Computed values

formula, symmetry, system, functional, "shortest Rh–N bond length, q = -1 [Å]", Rh dopant offset from the lattice site at q = -1 [Å], "shortest Rh–N bond length, q = -3 [Å]", Rh dopant offset from the lattice site at q = -3 [Å], "shortest Rh–C bond length, q = -4 [Å]", Rh dopant offset from the lattice site at q = -4 [Å]
Si2CN4 (silicon carbodiimide nitride), "Aea2, No. 41", Rh(Si), DFT-r2SCAN, 1.98, 0.45, 2.16, 0.86, 1.97, 1.04